{"compound": "GaSe", "system": "ultrathin sheet, bilayer, 180° twist, Se on top of Se", "method": "hybrid DFT (HSE06)", "theoretical band gap [eV]": 2.7}
{"compound": "NiPt2TiSi4", "space_group": "Pm, no. 6", "method": "WC", "theoretical band gap [eV]": 0.0}
{"compound": "Mn2NiCuSb2", "space_group": "P-4m2", "method": "DFT (PBEsol)", "theoretical band gap [eV]": 0.0}
{"compound": "ScInGaAlO6", "space_group": "R3", "system": "1 + 1 superlattice", "method": "WC", "theoretical band gap [eV]": 3.1}
{"compound": "CdI2", "system": "sheet", "method": "hybrid DFT (HSE06)", "theoretical band gap [eV]": 3.4}
{"compound": "HfZrO4", "space_group": "I-4m2", "system": "1 + 1 superlattice", "method": "GW (G₀W₀@PBEsol)", "theoretical band gap [eV]": 5.9}
{"compound": "ordered In0.5Ga0.5P0.5Sb0.5", "space_group": "P3m1, no. 156", "method": "hybrid DFT (HSE06)", "theoretical band gap [eV]": 0.0}
{"compound": "FeI2", "system": "ultrathin sheet, bilayer, parallel stacking, I over Fe", "method": "rev-vdW-DF2", "theoretical band gap [eV]": 0.0}
{"compound": "ordered In0.5Ga0.5Se0.5Te0.5", "system": "ultrathin sheet, bilayer, 180° twist, Te above a hollow site", "method": "HSEsol", "theoretical band gap [eV]": 1.5}
{"compound": "Mg3AsP", "space_group": "Cmme, no. 67", "system": "1:1 superlattice", "method": "hybrid DFT (HSE06)", "theoretical band gap [eV]": 1.1}
{"compound": "ZrSeTe", "system": "ultrathin sheet, bilayer, parallel stacking, Se over Te", "method": "PBE+D3(BJ)", "theoretical band gap [eV]": 0.0}
{"compound": "MoS2", "system": "ultrathin sheet, bilayer, parallel stacking, S above a hollow site", "method": "hybrid DFT (HSE06)", "theoretical band gap [eV]": 1.8}
{"compound": "antiperovskite ZnCCo3", "method": "DFT (PBEsol)", "theoretical band gap [eV]": 0.0}
{"compound": "ordered SnSe0.5S1.5", "space_group": "C2, no. 5", "method": "DFT (LDA)", "theoretical band gap [eV]": 1.6}
{"compound": "ordered Zn0.25Cd0.25Hg0.5S", "space_group": "Pm, no. 6", "system": "1:1 superlattice", "method": "GLLB-SC", "theoretical band gap [eV]": 1.2}
{"compound": "ordered ZrSSe0.5Te0.5", "space_group": "Cm, no. 8", "method": "DFT (LDA)", "theoretical band gap [eV]": 0.0}